Relaxed structures from a DFT study of W on In's site next to Zn on Ga's site in InGaZnO4 (P2/m)

They can include metastable forms and reference structures, such as a clean host or a free molecule. Learned potentials proposed many of the starting structures, and made any amorphous part.

A periodic cell (Ga23In23O96WZn25, charge +1, net moment 1 μB), relaxed in HSE06:
168
Lattice="-6.6269 -7.6318 8.5523 -6.6422 7.5823 -8.6074 -3.3892 -9.5682 -8.6349" pbc="T T T"
O -9.974 -1.949 -14.941
Ga -8.348 -2.91 -14.725
O -13.352 -5.824 -12.825
O -6.7 -5.772 -12.779
O -8.35 -2.915 -12.797
O -9.993 -0.064 -12.806
O -10.006 -5.781 -12.682
O -11.66 -2.919 -12.665
O -8.309 2.817 -12.672
In -11.677 -4.839 -11.68
In -8.357 -4.823 -11.679
In -10.005 -1.968 -11.672
In -6.686 -1.952 -11.657
In -8.339 0.897 -11.674
O -11.701 -6.774 -10.696
O -6.721 -3.871 -10.662
O -8.355 -1.011 -10.68
O -8.366 -6.728 -10.554
O -9.998 -3.886 -10.582
Ga -15.01 -6.79 -8.664
Zn -11.671 -6.741 -8.705
Zn -5.053 -6.718 -8.661
Zn -13.319 -3.896 -8.669
Zn -6.692 -3.856 -8.678
Zn -8.34 -1.007 -8.699
Ga -13.378 -9.631 -8.622
Ga -6.73 -9.596 -8.606
Ga -8.374 -6.741 -8.607
Ga -10.008 -3.885 -8.649
Ga -11.661 -1.026 -8.602
Ga -5.029 -1.005 -8.584
Ga -6.681 1.848 -8.576
Ga -8.323 4.706 -8.587
O -13.392 -7.756 -8.518
O -10.025 -2.022 -8.458
O -6.766 -7.716 -8.421
O -8.407 -4.857 -8.399
O -6.701 3.74 -8.419
O -9.975 -7.664 -8.312
O -11.585 -4.815 -8.337
O -4.987 -4.779 -8.294
O -6.639 -1.915 -8.283
O -8.29 0.932 -8.279
O -11.613 -0.995 -6.581
O -13.367 -9.616 -6.494
O -6.738 -9.617 -6.48
O -15.023 -6.802 -6.522
O -8.387 -6.76 -6.456
O -9.957 -9.558 -6.366
O -4.962 -6.683 -6.354
O -13.256 -3.93 -6.392
O -10.044 -3.883 -6.407
O -3.387 -3.877 -6.449
O -5.055 -1.013 -6.427
O -6.713 1.84 -6.423
O -8.345 4.698 -6.442
O -11.6 -6.689 -6.34
O -6.609 -3.817 -6.336
O -8.272 -0.969 -6.294
O -9.928 1.888 -6.289
O -4.92 4.763 -6.299
Ga -9.991 -7.672 -6.155
Ga -11.645 -4.805 -6.164
Ga -4.993 -4.792 -6.157
Zn -11.668 -10.539 -6.072
Ga -8.342 -10.525 -6.143
Zn -13.312 -7.68 -6.079
Zn -6.682 -7.679 -6.056
Ga -3.356 -7.651 -6.125
Zn -8.331 -4.814 -6.1
Zn -10 -1.944 -6.114
Ga -6.652 -1.936 -6.147
Zn -3.334 -1.929 -6.057
Ga -8.315 0.911 -6.136
Zn -5.045 -10.521 -6.027
Zn -4.986 0.923 -6.042
Zn -6.646 3.774 -6.019
O -8.344 -10.522 -4.206
O -10.007 -7.667 -4.213
O -5.004 -4.802 -4.213
O -11.651 -4.748 -4.156
O -6.672 -1.941 -4.192
O -8.34 0.9 -4.166
O -9.995 -13.392 -4.107
O -11.642 -10.523 -4.097
O -13.283 -7.656 -4.103
O -6.654 -7.668 -4.077
O -8.307 -4.791 -4.106
O -13.14 -1.865 -4.078
O -3.311 -1.921 -4.053
O -10.094 -1.846 -4.055
O -11.587 0.646 -4.048
O -4.963 0.938 -4.05
In -11.67 -12.436 -3.094
In -8.351 -12.429 -3.107
In -9.996 -9.574 -3.083
In -11.645 -6.723 -3.085
In -8.331 -6.719 -3.101
In -5.01 -6.706 -3.088
In -13.32 -3.884 -3.096
In -9.953 -3.871 -3.115
In -6.652 -3.851 -3.112
In -3.354 -3.84 -3.085
W -11.651 -1.012 -3.083
In -8.297 -0.994 -3.08
In -4.994 -0.982 -3.062
In -9.935 1.868 -3.074
In -6.68 -9.565 -3.004
In -1.7 -0.969 -3.028
In -6.63 1.877 -3.048
In -3.332 1.892 -3.026
O -11.703 -14.365 -2.102
O -8.361 -14.424 -2.052
O -6.713 -11.522 -2.084
O -8.376 -8.609 -2.079
O -10.01 -5.752 -2.096
O -3.364 -5.743 -2.084
O -5.023 -2.903 -2.076
O -11.623 -2.676 -2.088
O -6.676 -0.044 -2.065
O -10.003 -11.494 -1.992
O -11.656 -8.62 -1.976
O -4.98 -8.579 -1.961
O -13.291 -5.754 -1.973
O -6.669 -5.733 -1.999
O -8.348 -2.893 -2.002
O -10.102 -0.151 -1.995
O -1.651 -2.874 -1.944
O -3.323 -0.019 -1.926
Zn -8.326 -8.603 -0.056
Zn -9.974 -5.762 -0.104
Ga -6.677 -5.736 -0.073
Zn -3.347 -5.73 -0.109
Zn -4.994 -2.883 -0.086
Zn -6.641 -0.029 -0.069
Ga -10.005 -11.497 -0.044
Zn -11.628 -2.898 -0.023
Ga -8.337 -2.898 -0.03
Zn -0.009 -0.016 -0.005
O -8.409 -12.504 0.099
O -10.056 -9.617 0.144
O -6.621 -9.536 0.136
O -8.377 -1.017 0.127
O -9.968 -15.286 0.21
O -11.693 -6.748 0.173
O -5.072 -6.681 0.152
O -6.725 -3.863 0.172
O -1.716 -0.996 0.17
O -8.258 -6.637 0.275
O -9.932 -3.82 0.253
O -3.279 -3.801 0.312
O -11.58 -0.972 0.337
O -4.94 -0.952 0.304
O -8.35 -2.898 2.131
O -8.324 -8.521 2.225
O -6.683 -5.76 2.215
O -9.893 -5.702 2.268
O -4.918 -2.838 2.274
Zn -6.641 -9.542 2.398
Zn -4.99 -6.699 2.438
Zn -8.312 -12.437 2.492
Ga -8.285 -6.688 2.452
Ga -9.932 -3.832 2.475
Zn -6.641 -3.822 2.531
Ga -3.308 -3.809 2.469
O -8.264 -6.702 4.443
In -6.667 -5.714 5.531
O -6.531 -7.725 6.505
